DFT results

Within r2SCAN, Sr2Au4GaSi3 (space group P-4m2) is found to have an interband ε2 (0.5 eV) of 45, an interband ε2 (0.75 eV) of 32, an interband ε2 (1 eV) of 21, an interband ε2 (1.25 eV) of 16, an interband ε2 (1.5 eV) of 15 and an interband ε2 (2 eV) of 13. Within r2SCAN, Mg2Al5 (space group C2/c) is found to have an interband ε2 (0.5 eV) of 215, an interband ε2 (0.75 eV) of 120, an interband ε2 (1 eV) of 78, an interband ε2 (1.25 eV) of 60, an interband ε2 (1.5 eV) of 40 and an interband ε2 (2 eV) of 17. La6NiIr2Pt (space group R3) was studied in r2SCAN, where its interband ε2 (0.5 eV) equals 53, its interband ε2 (0.75 eV) equals 46, its interband ε2 (1 eV) equals 37, its interband ε2 (1.25 eV) equals 27, its interband ε2 (1.5 eV) equals 21 and its interband ε2 (2 eV) equals 14. Within r2SCAN, La2PdPtSi4 (space group Amm2) is found to have an interband ε2 (3 eV) of 11 and an interband ε2 (5 eV) of 7.8. Within r2SCAN, TaFeRu2 (space group P4/mmm) is found to have an interband ε2 (0.5 eV) of 23, an interband ε2 (0.75 eV) of 20, an interband ε2 (1 eV) of 33, an interband ε2 (1.25 eV) of 26, an interband ε2 (1.5 eV) of 27 and an interband ε2 (2 eV) of 39. Sc3IrGa5 (space group P-62m) was studied in r2SCAN, where its interband ε2 (3 eV) equals 16 and its interband ε2 (5 eV) equals 11. Sr4ZnFe3O12 (space group Im-3m) was studied in r2SCAN+U, where its interband ε2 (3 eV) equals 7.7 and its interband ε2 (5 eV) equals 1.6. SrFeOsO6 (space group P312) was studied in r2SCAN+U, where its interband ε2 (0.5 eV) equals 7.9, its interband ε2 (0.75 eV) equals 2.5, its interband ε2 (1 eV) equals 0.09, its interband ε2 (1.25 eV) equals 0.25, its interband ε2 (1.5 eV) equals 2.1 and its interband ε2 (2 eV) equals 1.8.